Calculated properties

At the DFT (PBE) level, SrPbNb2O6 [P4/mmm] shows a near-Fermi-level density of states (DOS, window half-width ≈ 0.2 eV) of 0.324 states/eV per atom.
According to DFT-LDA, MgCdCu2O4 [P4mm] (at 7.5 GPa) has a near-Fermi-level density of states (DOS, window half-width ≈ 0.2 eV) of 0.281 states/eV per atom.
According to r2SCAN meta-GGA, La1 P2 Ru2 [I4/mmm] (+2.4% biaxial strain in the (110) plane, other dimensions held) has a near-Fermi-level density of states (DOS, window half-width ≈ 0.2 eV) of 0.544 states/eV per atom, an elastic strain energy of 18.38 meV per atom and a mean in-plane normal stress in the tension-positive convention of 6.712 GPa.
At the r2SCAN meta-GGA level, Bi1 Sb1 Tl2 [P4/mmm] (-1% uniaxial strain along [001]) shows a near-Fermi-level density of states (DOS, window half-width ≈ 0.2 eV) of 0.458 states/eV per atom and a mean Fermi velocity ⟨v_F⟩ of 6.759 10⁵ m/s.
According to DFT (PBE), Au1 Ga1 S2 [P3m1] has a near-Fermi-level density of states (DOS, window half-width ≈ 0.2 eV) of 0.201 states/eV per atom and a mean Fermi velocity ⟨v_F⟩ of 2.362 10⁵ m/s.
At the GFN1-xTB (tight binding) level, a sheet of NbS2 (niobium disulfide) shows a near-Fermi-level density of states (DOS, window half-width ≈ 0.2 eV) of 1.474 states/eV per atom.
At the DFT (PBEsol) level, L10 NiFe (at 9 GPa) shows a near-Fermi-level density of states (DOS, window half-width ≈ 0.2 eV) of 0.635 states/eV per atom, a mean Fermi velocity ⟨v_F⟩ of 4.513 10⁵ m/s, a DOS spin polarization near E_F of -19.83 % and a maximum local spin moment of 2.439 μ_B. When Fe0.5Ni0.5 (alloy, Fm-3m) at ambient pressure is measured, the ordered moment is 2.54 μB (single crystal, for Fe, 300 K, disordered, neutron scattering).
At the DFT (PBEsol) level, CrB-type ThPt shows a near-Fermi-level density of states (DOS, window half-width ≈ 0.2 eV) of 0.694 states/eV per atom, a mean Fermi velocity ⟨v_F⟩ of 5.140 10⁵ m/s, a G_VRH of 28.59 GPa, an E_VRH of 80.15 GPa, a ν (Hill average) of 0.402 and an aggregate compressional wave velocity V_P of 3.425 km s⁻¹.
At the DFT-LDA level, N1 Si1 W1 Zr1 [R3m] (at 20 GPa) shows a near-Fermi-level density of states (DOS, window half-width ≈ 0.2 eV) of 0.561 states/eV per atom and a mean Fermi velocity ⟨v_F⟩ of 3.959 10⁵ m/s.
At the optB88-vdW level, Pt1 S4 W1 [P2/m] shows a near-Fermi-level density of states (DOS, window half-width ≈ 0.2 eV) of 0.469 states/eV per atom.
According to DFT (PBE), B2 RhAl [Pm-3m] (at 6 GPa) has a near-Fermi-level density of states (DOS, window half-width ≈ 0.2 eV) of 0.271 states/eV per atom and a mean Fermi velocity ⟨v_F⟩ of 5.724 10⁵ m/s.
According to MS2, TaVS8 [P422] (on the lattice of TaNbS8) (remark: doubtful) has a near-Fermi-level density of states (DOS, window half-width ≈ 0.2 eV) of 0.220 states/eV per atom and a maximum local spin moment of 1.258 μ_B.
At the WC level, Ni3 Pd1 Si2 Sn2 [Pm] (-1.5% biaxial strain in the (001) plane, other dimensions held) shows a near-Fermi-level density of states (DOS, window half-width ≈ 0.2 eV) of 0.456 states/eV per atom, an elastic strain energy of 6.556 meV per atom and a mean in-plane normal stress in the tension-positive convention of -4.835 GPa.
According to LAK, C1 Ge2 Pb1 [R3m] (+0.8% biaxial strain in the (11-20) plane) has a near-Fermi-level density of states (DOS, window half-width ≈ 0.2 eV) of 0.073 states/eV per atom.
At the LAK level, Mo1 N4 Nb2 Zr1 [Cm] (+2% biaxial strain in the (100) plane) shows a near-Fermi-level density of states (DOS, window half-width ≈ 0.2 eV) of 0.221 states/eV per atom.
At the DFT-LDA level, Co2 Ir1 Pd2 Si5 [P4mm] shows a near-Fermi-level density of states (DOS, window half-width ≈ 0.2 eV) of 0.576 states/eV per atom.
At the DFT (PBE) level, As1 Fe2 I1 [P-6m2] (on the lattice of Fe2AsBr) shows a near-Fermi-level density of states (DOS, window half-width ≈ 0.2 eV) of 0.876 states/eV per atom, a mean Fermi velocity ⟨v_F⟩ of 1.983 10⁵ m/s, a DOS spin polarization near E_F of -56.16 % and a maximum local spin moment of 1.708 μ_B.
According to r2SCAN+rVV10, body-centered cubic gold (remark: doubtful) has a near-Fermi-level density of states (DOS, window half-width ≈ 0.2 eV) of 0.271 states/eV per atom.
At the r2SCAN meta-GGA level, Co6 Mo1 Nb1 [P-6m2] (at 2.5 GPa) shows a near-Fermi-level density of states (DOS, window half-width ≈ 0.2 eV) of 0.903 states/eV per atom.
At the LAK level, Bi1 O6 Sr2 Ti1 [Fm-3m] shows a near-Fermi-level density of states (DOS, window half-width ≈ 0.2 eV) of 0.194 states/eV per atom.
According to r2SCAN meta-GGA, Mo1 N2 Ti1 [Pmm2] (remark: doubtful) has a near-Fermi-level density of states (DOS, window half-width ≈ 0.2 eV) of 0.053 states/eV per atom.
At the revTPSS level, LaTi3Si4 [Pm] shows a near-Fermi-level density of states (DOS, window half-width ≈ 0.2 eV) of 0.557 states/eV per atom.
At the DFT (PBEsol) level, Sr2NbTiO6 [P4/mmm] (-1.5% biaxial strain in the (110) plane) (remark: doubtful: the k-mesh, or the interpolation on it, may be too coarse) shows a near-Fermi-level density of states (DOS, window half-width ≈ 0.2 eV) of 0.186 states/eV per atom.
According to DFT-LDA, Ge1 Si1 V1 [F222] has a near-Fermi-level density of states (DOS, window half-width ≈ 0.2 eV) of 0.590 states/eV per atom.